Compound & Symmetry & Case & Theory & Remark & Result \\
\hline
bare diamond(100) with an (2×1) reconstruction of symmetric dimers & - & O atom (bonded to H and C) of intact adsorbed acetic acid, coverage 0.99 per nm² & r2SCAN+rVV10 & a lower magnetic state wasn't used; at best metastable, as a reacted form is lower & bond length O-H 0.97 Å; bond length O-C 1.38 Å; height above the adsorbate-free surface's top heavy atom 2.3 Å \\
In$_{2}$O$_{3}$(111) (bixbyite, hydroxylated, bridging OH: 3.4 nm⁻²) & - & surface O atom (bonded to H and 3 In; 0.9 Å below the adsorbate-free surface's top heavy atom) beside reacted HBr (split into Br (on In) and H (on O)), coverage 0.56 per nm² & r2SCAN+rVV10 & other products may be lower & bond length O-H 0.97 Å; shortest bond length O-In 2.22 Å; longest bond length O-In 2.34 Å \\
bare amorphous Al2O3 & - & surface O atom (bonded to H and 2 Al; level with the adsorbate-free surface's top heavy atom) beside reacted HBr (split into Br (on Al) and H (on O)), coverage 0.90 per nm² & r2SCAN+rVV10 & one small patch, and a learned potential made the glass; other products may be lower & bond length O-H 0.96 Å; shortest bond length O-Al 1.82 Å; longest bond length O-Al 1.90 Å \\
hydroxylated rutile SnO2(110), with 4.7 terminal OH and 4.7 bridging OH per nm² & - & surface O atom (bonded to H and Sn, and to In of the adsorbate; 0.1 Å above the adsorbate-free surface's top heavy atom; one of 2 alike) beside the adsorbed product of the step O-H* + O-InMe2* → (O)2InMe* + CH4 (earlier: InMe3 binds at O-H and loses Me as CH4), coverage 0.78 per nm² & r2SCAN+rVV10 & the product may have lower forms & bond length O-H 0.97 Å; bond length O-Sn 2.06 Å; bond length O-In (to the adsorbate) 2.23 Å \\
hydroxylated hexagonal La2O3(0001), with 10.0 OH per nm² & - & O atom (in C4H13N2OTi; bonded to H and Ti; accepting an H bond from O) of the adsorbed product of the step O-Ti(NMe2)3* + H2O → O-Ti(NMe2)2(OH)* + HNMe2 (earlier: Ti(NMe2)4 binds at O-H and loses NMe2 as HNMe2), coverage 0.83 per nm² & r2SCAN+rVV10 & one of several forms of this termination; the surface is metastable, as it has a lower form; the product may have lower forms & bond length O-H 0.96 Å; bond length O-Ti 1.96 Å; hydrogen-bond length from H to its acceptor (accepted from O) 1.87 Å; height above the adsorbate-free surface's top heavy atom 1.5 Å \\
2H-WSe2 & P63/mmc & O on Se's site next to interstitial H, 2H polytype, at the measured lattice, charge 0, C3v symmetry & r2SCAN & - & bond length O-H (at the defect, 72-site cell, one k-point) 0.990 Å; net spin moment 1 μB \\
hydroxylated anatase TiO$_{2}$(001) slab with 4.7 terminally bound OH per nm² of surface & - & surface O atom (bonded to H and Ti, and to Hf of the adsorbate; 0.5 Å above the adsorbate-free surface's top heavy atom) beside intact adsorbed HfI4, coverage 0.78 per nm² & r2SCAN+rVV10 & the real surface's full reconstruction is left out & bond length O-H 0.96 Å; bond length O-Ti 2.03 Å; bond length O-Hf (to the adsorbate) 2.07 Å \\
α-quartz SiO$_{2}$(10-10) with 7.6 vicinal ≡Si-OH per nm² & - & surface O atom (bonded to H, and to O of the adsorbate; accepting an H bond from O, donating an H bond to O; 0.5 Å above the adsorbate-free surface's top heavy atom) beside reacted atomic O (turned into HO2 (with OH from the slab, on Si)), coverage 0.76 per nm² & r2SCAN+rVV10 & other products may be lower & bond length O-H 0.99 Å; bond length O-O (to the adsorbate) 1.46 Å; hydrogen-bond length from H to its acceptor (accepted from O) 1.78 Å; hydrogen-bond length from H to its acceptor (donated to O) 1.74 Å \\